- AsB (F-43m), Mn solute atom at an B lattice site, coherent TB on (111),, rotation-type twin, total supercell charge -1: r²SCAN local magnetic moment on Mn in the site adjacent to the fault plane 3.98 μ_B, magnetic moment of Mn far from the fault 3.98 μ_B
- AlIr (Pm-3m), one H atom captured by the Al monovacancy: PBEsol on rescaled r²SCAN geometries (remark: not checked against measurements; the real crystal is probably full of vacancies, unlike this ideal one) log₁₀(N_vac/N_host) for a trapped H fraction of 0.5 at T = 100 °C -14.3, log₁₀(N_vac/N_host) for a trapped H fraction of 0.5 at T = 400 °C -8.4, log₁₀(N_vac/N_host) for a trapped H fraction of 0.5 at T = 800 °C -5.7
- gaseous Bi(OMe), name: methoxobismuth: ωB97M-V//ωB97X-D3(BJ) contribution of bismuth 6p atomic orbitals to the molecular orbital that loses an electron on vertical ionization 85 %, contribution of oxygen 2p atomic orbitals to the molecular orbital that loses an electron on vertical ionization 12 %, r_rms of the orbital vacated on vertical ionisation 1.8 Å
- a shorted capacitor of polar (Pca21) Hf0.5Zr0.5O2 (001) between Ni(001) electrodes, 8 cation planes thick, ordered alloy, fcc Ni strained to fit the film, abrupt single-domain model, polarization counted from cubic fluorite: LDA on r²SCAN+rVV10 geometries (remark: not checked against measurements) E⊥ in the film (normal to the film plane, negative if opposing P) 0.9 MV/cm
- LiNbO3-type LiO3Ta, yttrium on the lithium site, best-case growth conditions for incorporation, μ_Y = -3.74 eV and μ_Li = -1.49 eV with the elemental standard states as zero: r²SCAN with HSE06 band edges (remark: not checked against measurements) E_f(q = +2, EF = E_VBM) -7.41 eV, defect formation energy with EF halfway between the VBM and CBM -1.97 eV
- MgO (Fm-3m), boron on the oxygen site: HSE dNN(B–O) at q = +5 1.36 Å, distance of the B atom from the lattice site, charge +5 2.11 Å, dNN(B–O) at q = +4 1.42 Å, distance of the B atom from the lattice site, charge +4 1.98 Å, dNN(B–O) at q = +3 1.51 Å, distance of the B atom from the lattice site, charge +3 1.83 Å
- amorphous HfO2 with 6.7 OH/nm², reaction O-H* + Ru(EtCp)2 → O-Ru(EtCp)* + EtCpH (Ru(EtCp)2 = bis(ethylcyclopentadienyl)ruthenium) at a full inhibitor layer of butanethiol (bound by BuSH + OH* → C4H9S* + H2O; 3.3 per nm²), at a gas pressure of 10 Pa, in a 1.19 nm² simulation cell: transition-state theory on ωB97M-V//r²SCAN+rVV10 (remark: not checked against measurements; from a constrained structure, not a true saddle; one patch of a glass that a learned potential made; the separated products may be too high; with estimated vibrations) log10 of the net turnover frequency in s⁻¹ at 150 °C, neglecting competing reactions -12.0, log10 of the net turnover frequency in s⁻¹ at 250 °C, neglecting competing reactions -10.0, log10 of the net turnover frequency in s⁻¹ at 350 °C, neglecting competing reactions -8.7
- bare (100) face of TiN, reaction Mo(NtBu)2(NMe2)2 → C12H29MoN4* + H* (by C-H scission, with the H going to the surface's N; Mo(NtBu)2(NMe2)2 = bis(tert-butylimido)bis(dimethylamido)molybdenum), at a gas pressure of 10 Pa, in a 1.78 nm² simulation cell: transition-state theory on r²SCAN+rVV10 (remark: this method missed its lab check on sticking probabilities; other bonds change too; with estimated vibrations) log10 of the frequency factor for reaction of the adsorbed molecule in s⁻¹ at 250 °C 13.6, log k (base 10, k in s⁻¹) for the surface reaction from the adsorbed state at 250 °C -4.5